DFT results

- Cu$_{2}$RuZr (P4/mmm): r2SCAN ρ$_{0λ}$ within the basal plane 30.61 10⁻¹⁶ Ω m², ρ$_{0}$ × λ (∥ c) 38.45 10⁻¹⁶ Ω m²
- CaLaS$_{2}$ (P4/mmm): r2SCAN ρ$_{0λ}$ within the basal plane 18.48 10⁻¹⁶ Ω m², ρ$_{0}$ × λ (∥ c) 21.62 10⁻¹⁶ Ω m²
- CuIn$_{3}$La (I4mm): PBEsol ρ$_{0λ}$ within the basal plane 18.44 10⁻¹⁶ Ω m², ρ$_{0}$ × λ (∥ c) 22.95 10⁻¹⁶ Ω m², polycrystalline Poisson's ratio ν (Hill average) 0.314, polycrystalline longitudinal elastic wave velocity v$_{l}$ 3.788 km/s, S-wave velocity of the polycrystalline material 1.971 km/s, θ$_{D}$^el 230.2 K
- La3Cu (P4/mmm): r2SCAN ρ$_{0λ}$ within the basal plane 9.244 10⁻¹⁶ Ω m², ρ$_{0}$ × λ (∥ c) 15.11 10⁻¹⁶ Ω m²
- MgZn$_{2}$Zr (P4/mmm): r2SCAN ρ$_{0λ}$ within the basal plane 11.29 10⁻¹⁶ Ω m², ρ$_{0}$ × λ (∥ c) 14.33 10⁻¹⁶ Ω m²
- IrPd (P4/mmm): r2SCAN+rVV10 ρ$_{0λ}$ within the basal plane 4.974 10⁻¹⁶ Ω m², ρ$_{0}$ × λ (∥ c) 4.804 10⁻¹⁶ Ω m²
- SrZn (R$\bar{3}$m): r2SCAN ρ$_{0λ}$ within the basal plane 15.67 10⁻¹⁶ Ω m², ρ$_{0}$ × λ (∥ c) 16.99 10⁻¹⁶ Ω m²
- W2Al (P-3m1): BEEF-vdW ρ$_{0λ}$ within the basal plane 8.519 10⁻¹⁶ Ω m², ρ$_{0}$ × λ (∥ c) 11.81 10⁻¹⁶ Ω m²
- Au$_{2}$SbSi (R$\bar{3}$m): PBEsol ρ$_{0λ}$ within the basal plane 7.940 10⁻¹⁶ Ω m², ρ$_{0}$ × λ (∥ c) 9.434 10⁻¹⁶ Ω m²
- GaPdRhZn (P4mm): PBEsol ρ$_{0λ}$ within the basal plane 11.36 10⁻¹⁶ Ω m², ρ$_{0}$ × λ (∥ c) 20.14 10⁻¹⁶ Ω m², polycrystalline Poisson's ratio ν (Hill average) 0.370
- Al$_{3}$Ni$_{2}$Rh (P4/mmm): PBEsol ρ$_{0λ}$ within the basal plane 10.04 10⁻¹⁶ Ω m², ρ$_{0}$ × λ (∥ c) 9.941 10⁻¹⁶ Ω m², polycrystalline Poisson's ratio ν (Hill average) 0.291, polycrystalline longitudinal elastic wave velocity v$_{l}$ 6.688 km/s, S-wave velocity of the polycrystalline material 3.630 km/s, θ$_{D}$^el 523.4 K
- Lu3C2 (P-3m1): PBEsol ρ$_{0λ}$ within the basal plane 19.64 10⁻¹⁶ Ω m², ρ$_{0}$ × λ (∥ c) 65.89 10⁻¹⁶ Ω m², polycrystalline Poisson's ratio ν (Hill average) 0.258, polycrystalline longitudinal elastic wave velocity v$_{l}$ 3.322 km/s, S-wave velocity of the polycrystalline material 1.897 km/s, θ$_{D}$^el 238.5 K
- ScCdGa (P-6m2), on the lattice of ScAgGa: r2SCAN ρ$_{0λ}$ within the basal plane 13.65 10⁻¹⁶ Ω m², ρ$_{0}$ × λ (∥ c) 9.568 10⁻¹⁶ Ω m²
- AuPd$_{2}$Sn (P3m1), same cell size and shape as AuAg$_{2}$Sn: r2SCAN ρ$_{0λ}$ within the basal plane 10.16 10⁻¹⁶ Ω m², ρ$_{0}$ × λ (∥ c) 19.33 10⁻¹⁶ Ω m²
- MgAuZn2 (I4/mmm): r2SCAN-L ρ$_{0λ}$ within the basal plane 11.54 10⁻¹⁶ Ω m², ρ$_{0}$ × λ (∥ c) 15.41 10⁻¹⁶ Ω m²
- AgAu$_{2}$Mo (P4/mmm): r2SCAN ρ$_{0λ}$ within the basal plane 8.115 10⁻¹⁶ Ω m², ρ$_{0}$ × λ (∥ c) 16.52 10⁻¹⁶ Ω m²
- MgSnTa$_{2}$ (P4/mmm), same cell size and shape as MgZr$_{2}$Sn: r2SCAN ρ$_{0λ}$ within the basal plane 19.66 10⁻¹⁶ Ω m², ρ$_{0}$ × λ (∥ c) 12.89 10⁻¹⁶ Ω m²
- CuGa$_{3}$Sc$_{2}$ (P3m1): PBEsol ρ$_{0λ}$ within the basal plane 27.48 10⁻¹⁶ Ω m², ρ$_{0}$ × λ (∥ c) 73.60 10⁻¹⁶ Ω m², polycrystalline Poisson's ratio ν (Hill average) 0.212, polycrystalline longitudinal elastic wave velocity v$_{l}$ 5.587 km/s, S-wave velocity of the polycrystalline material 3.378 km/s, θ$_{D}$^el 434.3 K
- GaGeMo$_{4}$ (P4/mmm): PBEsol ρ$_{0λ}$ within the basal plane 9.998 10⁻¹⁶ Ω m², ρ$_{0}$ × λ (∥ c) 10.47 10⁻¹⁶ Ω m², polycrystalline Poisson's ratio ν (Hill average) 0.328, polycrystalline longitudinal elastic wave velocity v$_{l}$ 5.894 km/s, S-wave velocity of the polycrystalline material 2.979 km/s, θ$_{D}$^el 403.9 K
- CuGa$_{2}$Ti (P4/mmm): r2SCAN ρ$_{0λ}$ within the basal plane 16.59 10⁻¹⁶ Ω m², ρ$_{0}$ × λ (∥ c) 10.68 10⁻¹⁶ Ω m²
- CoMo$_{4}$Si (I422): PBEsol ρ$_{0λ}$ within the basal plane 14.12 10⁻¹⁶ Ω m², ρ$_{0}$ × λ (∥ c) 14.32 10⁻¹⁶ Ω m², polycrystalline Poisson's ratio ν (Hill average) 0.318, polycrystalline longitudinal elastic wave velocity v$_{l}$ 6.727 km/s, S-wave velocity of the polycrystalline material 3.474 km/s, θ$_{D}$^el 481.4 K
- Hf2Zn (I4/mmm): r2SCAN ρ$_{0λ}$ within the basal plane 10.66 10⁻¹⁶ Ω m², ρ$_{0}$ × λ (∥ c) 21.11 10⁻¹⁶ Ω m²
- Nb (Im$\bar{3}$m), ε_[001] = -0.75%, uniaxial: r2SCAN ρ$_{0λ}$ within the basal plane 3.979 10⁻¹⁶ Ω m², ρ$_{0}$ × λ (∥ c) 3.925 10⁻¹⁶ Ω m², strain-induced change in total energy 0.539 meV per atom, uniaxial tensile stress (negative in compression) -1.184 GPa
- RuScZn$_{2}$ (I4/mmm), same cell size and shape as YRuZn$_{2}$: PBEsol ρ$_{0λ}$ within the basal plane 11.12 10⁻¹⁶ Ω m², ρ$_{0}$ × λ (∥ c) 16.82 10⁻¹⁶ Ω m²